DFT results

Calculations on the reaction Hf(NMe2)4 → Hf(NMe2)3* + NMe2* (Hf(NMe2)4 = tetrakis(dimethylamido)hafnium) at a full inhibitor layer of trichloro(propyl)silane (bound by Si(nPr)Cl3 → SiC3H7* + 3 Cl*; 1.3 per nm²) on W (110), bare (1.48 nm² cell) with rev-vdW-DF2//r²SCAN+rVV10 (remark: not checked against measurements; from a constrained structure, not a true saddle; the inhibitors move aside, over an unknown barrier) yield a transition-state energy relative to the separated reactants of -0.90 eV, a barrier height measured from the adsorbed state of 0.26 eV and an inhibitor-induced shift in transition-state energy (inhibited minus uninhibited surface, each at its best site) of 2.10 eV.
Calculations on the reaction O-H* + HfCp2Cl2 → O-Hf(C5H5)2Cl* + HCl (HfCp2Cl2 = dichlorobis(cyclopentadienyl)hafnium) on amorphous SiO2 with 4.1 OH per nm² (1.45 nm² cell) with HSE06-D3(BJ)//r²SCAN+rVV10 (remark: r2SCAN+rVV10 missed its lab check on barriers; a lower path may exist; one patch of a glass that a learned potential made; the slab has a lower form) yield a transition-state energy relative to the separated reactants of -0.47 eV.
With ωB97M-V//r²SCAN+rVV10, we obtain for the reaction N-[C3H7Cl2Si]* + HfCl4 → N-HfCl3* + [C3H7Cl2Si]Cl at a full inhibitor layer of trichloro(propyl)silane (bound by Si(nPr)Cl3 + H* → SiC3H7Cl2* + HCl; 2.6 per nm²) on amorphous Si₃N₄ film surface with NH₂ and NH site densities of 4.3 and 4.3 nm⁻², respectively (1.16 nm² cell) (remark: not checked against measurements; a higher saddle may lie on the way; its edge-sharing tetrahedra may be unusually reactive; one patch of a glass that a learned potential made; the slab has a lower form) a transition-state energy relative to the separated reactants of 2.14 eV and a barrier height measured from the adsorbed state of 2.92 eV.
With r²SCAN+rVV10, we obtain for the reaction Ti(NMe2)4 → Ti(NMe2)3* + NMe2* (Ti(NMe2)4 = tetrakis(dimethylamido)titanium) at a full inhibitor layer of aniline (bound by aniline → C6H6N* + ½ H2; 1.9 per nm²) on bare Ru(0001) (1.57 nm² cell) (remark: not checked against measurements; from a constrained structure, not a true saddle) a transition-state energy relative to the separated reactants of 0.34 eV, a barrier height measured from the adsorbed state of 1.32 eV and an inhibitor-induced shift in transition-state energy (inhibited minus uninhibited surface, each at its best site) of 3.33 eV.
Calculations on the reaction Ru(tmm)(CO)3 → Ru(tmm)(CO)2* + CO* (Ru(tmm)(CO)3 = tricarbonyl(trimethylenemethane)ruthenium) at a full inhibitor layer of acetylacetone (enol) (bound by Hacac → C5H7O2* + ½ H2; 3.4 per nm²) on pristine (100) surface of TiN (1.78 nm² cell) with r²SCAN+rVV10 (remark: not checked against measurements; from a constrained structure, not a true saddle) yield a transition-state energy relative to the separated reactants of 2.74 eV and an inhibitor-induced shift in transition-state energy (inhibited minus uninhibited surface, each at its best site) of 3.51 eV.
Calculations on the reaction O-H* + MoCl5 → O-MoCl4* + HCl at a full inhibitor layer of isopropanol (bound by iPrOH + OH* → C3H7O* + H2O; 3.6 per nm²), less one molecule per cell, on amorphous Al₂O₃ with 7.2 OH per 100 Å² of surface (1.11 nm² cell) with r²SCAN+rVV10 (remark: not checked against measurements; one patch of a glass that a learned potential made; the slab has a lower form) yield a transition-state energy relative to the separated reactants of -0.27 eV, a barrier height measured from the adsorbed state of 0.73 eV, an inhibitor-induced shift in transition-state energy (inhibited minus uninhibited surface, each at its best site) of 1.04 eV, a reaction energy from the separated reactants to the adsorbed products of -0.99 eV and a reaction energy from the separated reactants to the separated products of -0.80 eV.
With optB88-vdW//r²SCAN+rVV10, we obtain for the reaction O-H* + HfCp(NMe2)3 → O-Hf(C5H5)(NMe2)2* + HNMe2 (HfCp(NMe2)3 = (cyclopentadienyl)tris(dimethylamido)hafnium) at a full inhibitor layer of methanesulfonic acid (bound by MeSO3H + OH* → CH3SO3* + H2O; 4.2 per nm²), less one molecule per cell, on amorphous HfO2 with 6.7 OH per nm² (1.19 nm² cell) (remark: not checked against measurements; a spectator ligand has slipped on or left its metal; an unconfirmed saddle; one patch of a glass that a learned potential made; the reference layer relaxed to a lower form) a transition-state energy relative to the separated reactants of 0.34 eV, a barrier height measured from the adsorbed state of 1.47 eV and an inhibitor-induced shift in transition-state energy (inhibited minus uninhibited surface, each at its best site) of 2.08 eV.